ZnPb [Pmma, #51] / PBE / wavenumber of the lowest-lying optical phonon at the Brillouin zone centre (negative if imaginary) 34.05 cm^-1
1T-HfSe₂ [P-3m1, #164], +3% biaxial strain in the (0001) plane / LDA / wavenumber of the lowest-lying optical phonon at the Brillouin zone centre (negative if imaginary) 96.46 cm^-1
ZrS₂, 2D slab, +0.75% uniaxial strain along a shortest lattice vector / PBE / wavenumber of the lowest-lying optical phonon at the Brillouin zone centre (negative if imaginary) 142.7 cm^-1
alpha-NiS [P6₃/mmc, #194] / MACE-MPA-0 (machine-learned potential) / wavenumber of the lowest-lying optical phonon at the Brillouin zone centre (negative if imaginary) 72.31 cm^-1